DFT results

NbTiSe3Te [P3m1], +1.5% biaxial strain in the (0001) plane by r2SCAN+rVV10 (remark: doubtful: the average over energy may be far from the value at the Fermi level itself, and can even change the other way) -> D(E) averaged from about 0.2 eV below to about 0.2 eV above E$_{F}$ 0.835 states/eV per atom
Ba$_{3}$Hf$_{2}$O$_{9}$Zr [Cmmm] by MACE-MPA-0+D3(BJ) (machine-learned potential) (remark: without LO-TO splitting) -> highest optical phonon frequency at Γ 760 cm-1
ordered Hf$_{0.25}$Zr$_{0.25}$Ti$_{0.5}$O$_{2}$ [Pm] by r2SCAN (remark: doubtful: it includes the strain energy of another functional's geometry) -> heat of formation -3.4 eV per atom
ordered Mg$_{0.5}$Zn$_{0.5}$O [R3m], +1.6% (0001) biaxial strain, out-of-plane dimension fixed by HSE06@PBE -> computed bandgap energy 3.4 eV; vs observed: Mg0.5Zn0.5O (alloy): band gap = 4.5 eV (film, metastable solid solution)